Task: estimate the HSE06 hybrid DFT result for Pd3Ni3GeSi2 in P-62m, #189.
Answer: calculated electronic band gap 0.00 eV

Task: estimate the MACE-MPA-0 (machine-learned potential) result for Cd2HfTiO6 in R3, #146.
Answer: mean atomic volume 12.9 A^3/atom

Task: estimate the DFT-LDA result for Y3PdAg2 in P4/mmm, #123.
Answer: average DOS within approximately ±0.4 eV of the Fermi level 0.789 states/eV per atom

Task: estimate the HSE06 hybrid DFT result for Y2Sc3In3N8 in Cmm2, #35.
Answer: calculated maximum bandgap in the neighbourhood of the Fermi energy 2.452 eV and calculated gap between the highest occupied and lowest unoccupied levels 2.452 eV